Y2CdGe2 (P4/mbm), Ga substituting for Cd, substitution level 1/6 by HSE06 hybrid DFT (remark: doubtful: it includes the strain energy of another functional's geometry) => substitution energy 0.13 eV
TiZrCN (R3m), F substituting for N, substitution level 1/7 by BLYP (remark: doubtful: it includes the strain energy of another functional's geometry) => substitution energy -1.04 eV
RuAsSe (P21), Bi substituting for As (site 1 of 2), substitution level 1/12 by r2SCAN+D3(BJ)-ATM (remark: doubtful: it includes the strain energy of another functional's geometry) => substitution energy 1.47 eV
bixbyite scandium oxide, Br substituting for O, substitution level 1/24 by MACE-MPA-0 (machine-learned potential) => substitution energy 5.03 eV
tetragonal SrTiO3 (I4/mcm), Ir substituting for Ti, 1 in 8 by DFT (PBEsol) => substitution energy 7.59 eV
Pd7Ag5 (Pmm2), Li substituting for Pd (site 1 of 5), substitution level 1/21 by PET-OMat-S (machine-learned potential) => substitution energy -0.86 eV
Cu2HgSnS2Te2 (Fmm2), Ag substituting for Hg, 1 in 4 by HSE06 hybrid DFT => substitution energy 0.34 eV
La2FeZnC (P4/mmm), In substituting for Zn, substitution level 1/6 by HSE06 hybrid DFT (remark: doubtful: it includes the strain energy of another functional's geometry) => substitution energy -5.92 eV